{"compound": "CdO", "space_group": "Fm-3m", "system": "at 8 GPa", "method": "LDA", "electronic density of states near the Fermi level (within about 0.2 eV) [states/eV per atom]": 0.035}
{"compound": "VSi", "space_group": "Cmmm, no. 65", "method": "rSCAN", "electronic density of states near the Fermi level (within about 0.2 eV) [states/eV per atom]": 0.633, "average Fermi velocity [10⁵ m/s]": 4.960}
{"compound": "NbW2Mo3", "space_group": "Cmm2, no. 35", "system": "+3% biaxial strain in the (010) plane, other dimensions held", "method": "r2SCAN", "electronic density of states near the Fermi level (within about 0.2 eV) [states/eV per atom]": 0.486, "strain energy per atom [meV per atom]": 50.71, "average in-plane normal stress (+ tensile, − compressive) [GPa]": 15.90}
{"compound": "TaWMo2", "space_group": "Fm-3m", "method": "PBE", "electronic density of states near the Fermi level (within about 0.2 eV) [states/eV per atom]": 0.448, "average Fermi velocity [10⁵ m/s]": 7.034, "shear modulus (VRH average) [GPa]": 113.6, "Young's modulus (Voigt–Reuss–Hill average) [GPa]": 297.1, "elastic stiffness c11 [GPa]": 448.8, "elastic stiffness c12 [GPa]": 161.8}
{"compound": "Pb2SiC", "space_group": "Pmm2, no. 25", "system": "-3.6% uniaxial strain along [001], other dimensions held", "method": "LDA", "electronic density of states near the Fermi level (within about 0.2 eV) [states/eV per atom]": 0.341, "average Fermi velocity [10⁵ m/s]": 9.116}
{"compound": "TiBiRu2O6", "space_group": "R3", "system": "+3% biaxial strain in the (11-20) plane, other dimensions held", "method": "vdW-DF-cx", "electronic density of states near the Fermi level (within about 0.2 eV) [states/eV per atom]": 0.557, "degree of spin polarisation around EF [%]": -61.89, "largest local magnetic moment (spin contribution) [μB]": 0.501}
{"compound": "Si7C", "space_group": "P-43m", "method": "LDA", "electronic density of states near the Fermi level (within about 0.2 eV) [states/eV per atom]": 0.061, "shear modulus (VRH average) [GPa]": 77.28, "Young's modulus (Voigt–Reuss–Hill average) [GPa]": 189.2, "elastic stiffness c11 [GPa]": 192.8, "elastic stiffness c12 [GPa]": 75.20, "elastic stiffness c44 [GPa]": 92.81}
{"compound": "AlTaS4", "space_group": "Cmmm, no. 65", "method": "PBE+rVV10L", "electronic density of states near the Fermi level (within about 0.2 eV) [states/eV per atom]": 0.157}